Within B2GP-PLYP-D3(BJ)//ωB97X-D3(BJ), the gas-phase dissociative ionization e⁻ + Ta(NtBu)H2 → TaH2 + NtBu⁺ (rearranged) + 2 e⁻ (remark: not checked against measurements; a ground state's spin is unsure) is found to have an Eth (thermochemical, 0 K) of 12.77 eV.
a free-standing (101) film of 3 cation layers cut from polar orthorhombic (Pca21) ZrO2 (polar axis c, bare, faces named by its polarization as cut) was studied in HSE06 on r²SCAN+rVV10 geometries (remark: not checked against measurements; the film left that phase as it relaxed, and what it became depends on the search; the k-mesh can miss a band edge), where its IP of the P+ surface equals 7.70 eV, its VBM depth below the vacuum level of the negative polar face equals 7.70 eV, its electron affinity (EA) on the face with positive polarisation charge equals 2.81 eV, its electron affinity of the negative polar surface equals 2.81 eV and its calculated band gap (counting any surface states) equals 4.9 eV.
L10 TiAl(111) with one adsorbed C atom per cell (111 Å² surface cell) was studied in PBEsol + Boltzmann transport (remark: the same calculation in r2SCAN missed its lab check on pure metals), where its fraction of drift momentum lost in surface scattering, 1 - p (0 if specular) equals 0.923, its Δρ·d per surface, thick-film limit, averaged over current directions equals 16.40 μΩ cm nm, its surface-scattering contribution to the resistivity–thickness product per surface, thick-film limit, current along [1-10] equals 12.65 μΩ cm nm, its surface-scattering contribution to the resistivity–thickness product per surface, thick-film limit, current along [11-2] equals 20.15 μΩ cm nm, its cross section for diffuse scattering per defect equals 8.8 Å² and its Δ(ρt)/nd with nd in nm⁻² (clean surface as reference) equals 1.55 μΩ cm nm.
Within r2SCAN, Ru(111) surface [Fm-3m, #225] (15.3 Å slab, relaxed in the 1×1 cell, cut between atomic planes 2.19 Å apart) is found to have an electron work function of 4.9 eV. In the lab, Ru (P63/mmc) shows a work function of 4.52 eV (mean of literature values, surface cleanliness less certain).